Simulation summary

conversion of adsorbed TiNBr<sub>3</sub> and adsorbed hydrogen into adsorbed TiNBr<sub>2</sub> and adsorbed HBr on N/Ti-terminated TiN(100) | harmonic transition-state theory on optB88-vdW//rev-vdW-DF2 (remark: the same calculation in rev-vdW-DF2 missed its lab check on barriers; freeing the products takes more than this barrier; only an estimate, as no saddle converged; a reactant or product has no intact minimum) | base-10 logarithm of the per-site forward rate constant in s⁻¹ at 200 °C and unit coverages -2.4 | base-10 logarithm of the per-site forward rate constant in s⁻¹ at 300 °C and unit coverages 0.4 | base-10 logarithm of the per-site forward rate constant in s⁻¹ at 400 °C and unit coverages 2.3
near-interfacial V_O in an amorphous ZrO<sub>2</sub>/Al<sub>2</sub>O<sub>3</sub> bilayer, both layers amorphous, 0.1 Å into the amorphous Al2O3 from interface 1, total charge +2, reaction: H in the O vacancy + H on a nearby anion → the vacancy + H2 | r²SCAN (remark: one path at one site in one model; not checked against measurements) | forward energy barrier 1.19 eV | barrier height for the reverse reaction 0.32 eV | ΔE = E<sub>final</sub> − E<sub>initial</sub> 0.87 eV
cyclo[C(CH2CH3)CH2CH2CHCHCH] adsorbed on Ru(0001) | RPBE//rev-vdW-DF2 (remark: the same calculation in rev-vdW-DF2 missed its lab check) | adsorption energy (negative values indicate binding) -0.40 eV | reaction energy of formation from gaseous CH<sub>4</sub> and gaseous H<sub>2</sub> 8.29 eV
an O vacancy with added N near the interface of SiO2 on Si0.5Ge0.5(001) strained to Si, 0.3 Å into the Si0.5Ge0.5 from interface 1 | HSE06 (remark: one site in one model; shallow levels aren't counted) | thermodynamically stable charge state for all Fermi levels in the Si<sub>0.5</sub>Ge<sub>0.5</sub> gap -1 e
the gas-phase oxidative addition Ni(PF3)3 + HCl → NiHCl(PF3)3 | ωB97X-D3(BJ) (remark: the path may end in a higher isomer of the product) | chlorine–hydrogen distance across the broken bond in the product 3.64 Å | Mayer bond index for the cleaved Cl-H bond in the product 0.04 | new Ni–Cl bond length in the product 2.21 Å | Mayer bond order of the new Ni-Cl bond in the product 0.79 | new Ni–H bond length in the product 1.43 Å | Mayer bond order of the new Ni-H bond in the product 0.80
inward hopping of F atoms at the CoAl(110) surface with Al/Co termination, 1.5 × 10¹⁴ F atoms/cm², from the preferred adsorption site to the preferred site up to 2.15 Å below the surface | RPBE on rescaled rev-vdW-DF2 geometries (remark: not checked against measurements) | overall activation energy (no ZPE) 4.18 eV
the gas-phase dissociative ionization e⁻ + OsF4 → OsF3⁺ + F + 2 e⁻ | r2SCAN-D4//ωB97X-D3(BJ) (remark: not checked against measurements; a ground state's spin is unsure) | thermochemical threshold E<sub>th</sub>(0 K) 13.98 eV
layered hexagonal AlN doped with 8.33 cat% La, held flat, unstressed, disorder represented by a single Al<sub>44</sub>La<sub>4</sub>N<sub>48</sub> quasirandom cell | LDA (remark: not checked against measurements) | relative energy with respect to the wurtzite phase 229.8 meV per formula unit
the gas-phase reaction Si(NMe2)3(OEt) → Si(NMe2)3 + OEt | PBE0-D3(BJ) (remark: not checked against measurements) | BDE_298 474.4 kJ mol⁻¹ | entropy of reaction, ΔS<sub>rxn</sub> (T = 298 K, P = 1 bar) 217 J/(mol K)
α-cristobalite SiO2(101) with 4.9 F per nm², reaction Si* + F* + H2O(g) → Si(OH)* + HF(g) at a top Si atom (originally bonded to 3 O and 1 F), 1.63 nm² cell | r2SCAN+rVV10 (remark: not checked against measurements) | ligand uptake energy (negative = exothermic) 0.36 eV
amorphous oxide with a metal composition of In:Ga:Zn = 10:1:1, In atom (neighbours O at 2.02, 2.06, 2.07 and 2.08 Å; nearest metal In at 3.14 Å; 3.05 Å from the defect) at an O vacancy holding one H (charge 0; as H on metal; the missing O was bonded to 3 In; nearest metals In at 2.1 Å, In at 2.1 Å, In at 3.1 Å, In at 3.7 Å and Ga at 3.7 Å) | LAK on r2SCAN geometries (remark: not checked against measurements; a learned potential made the glass; it may ionize in a larger cell; the isotropic part lacks core polarization; this form is never the stable one in HSE06) | isotropic hyperfine constant A<sub>iso</sub> of ¹¹⁵In 346 MHz | principal value of A(¹¹⁵In) with the smallest magnitude 339 MHz | ¹¹⁵In hyperfine interaction along the principal axis of second-strongest coupling 339 MHz | ¹¹⁵In A-tensor principal value (largest by absolute value) 362 MHz
gas-phase reaction Ru(C6H6) + C6H5OH → RuH(OC6H5)(C6H6), second reactant: a molecular model of a phenolic hydroxyl; surface modeled: an oxidised carbon mask, or a resist | ωB97M-V//ωB97X-D3(BJ) (ωB97X-V for some structures) (remark: not checked against measurements) | enthalpy change of the reaction at 298 K -163.4 kJ mol⁻¹ | Gibbs free energy of reaction at 100 °C and 1 bar -95.4 kJ mol⁻¹ | Gibbs free energy of reaction at 200 °C and 1 bar -75.9 kJ mol⁻¹ | Gibbs free energy of reaction at 300 °C and 1 bar -56.3 kJ mol⁻¹ | Gibbs free energy of reaction at 400 °C and 1 bar -36.8 kJ mol⁻¹
surface reaction CH<sub>3</sub>CH_ads → CH<sub>3</sub>_ads + CH_ads at the Al-terminated (001) surface of θ-CuAl<sub>2</sub> | harmonic transition-state theory on optB88-vdW//rev-vdW-DF2 (remark: the same calculation in rev-vdW-DF2 missed its lab check on barriers) | log10 of the forward rate coefficient in s⁻¹ at 200 °C -3.1 | log10 of the forward rate coefficient in s⁻¹ at 300 °C -0.2 | log10 of the forward rate coefficient in s⁻¹ at 400 °C 1.8 | log10 of the reverse reaction rate per site in s⁻¹ at unit coverages and 300 °C -3.6
amorphous In-Ga-Zn oxide (In:Ga:Zn = 1:3:2), H atom (neighbours Ga at 1.68 Å (which has 3 O), Ga at 1.74 Å (3 O); nearest O at 2.75 and 2.79 Å) at an O vacancy holding two H (charge +2; as one H on metal and a hydroxyl; the missing O was bonded to 2 Ga and 1 Zn; nearest metals Ga at 1.9 Å, Ga at 2.0 Å, Zn at 2.9 Å, Ga at 3.3 Å and Ga at 3.3 Å) | HSE06 on r2SCAN geometries (remark: such values missed their lab check, which had only other elements; a learned potential made the glass) | electric quadrupole coupling constant C_Q of the ²H nucleus 0.061 MHz | EFG asymmetry parameter η 0.61
gas-phase dissociative ionization e⁻ + Si(O)HMe → SiHMe⁺ + O + 2 e⁻ | r2SCAN-D4//ωB97X-D3(BJ) (remark: not checked against measurements) | thermochemical threshold E<sub>th</sub>(0 K) 14.71 eV
low-density amorphous InGaZnO<sub>4</sub> (mass density 5.24 g/cm³) containing an O_i defect, E<sub>F</sub> − E<sub>CBM</sub> = 0, Δμ = 0 with respect to ½O<sub>2</sub> | DD-PBE0 (remark: a learned potential made the glass; not checked against measurements, and a related check on crystals missed) | standard deviation of the formation energy over sites, charge state 0 0.21 eV | standard deviation of the formation energy over sites, charge state -2 0.44 eV